First-principles data

compound  theory  remark  result
CoTa on amorphous SiO2  DFT (r2SCAN)  a learned potential made the glass  effective metal work function 4.098 eV; work function of the metal surface exposed by separating the interface 4.014 eV
bilayer with PtSeS on top of tin monosulfide  r²SCAN+rVV10 with HSE06 band edges  -  conduction band offset of PtSeS with respect to SnS -1.135 eV
film of crystalline MoPt on alumina, with 2 O/nm² at the interface  DFT (r2SCAN)  a learned potential made the glass; this method failed its lab check  effective metal work function 4.998 eV
Ga$_{0.6875}$Al$_{0.3125}$P/Al$_{0.875}$In$_{0.125}$P heterojunction, coherently strained to (001)-oriented GaP  HSE06+SOC  -  conduction band offset of Al0.875In0.125P with respect to Ga0.6875Al0.3125P -0.368 eV; valence band offset of Ga0.6875Al0.3125P with respect to Al0.875In0.125P 0.243 eV; calculated band gap E$_{g}$ of Ga0.6875Al0.3125P 2.218 eV; calculated band gap E$_{g}$ of Al0.875In0.125P 2.093 eV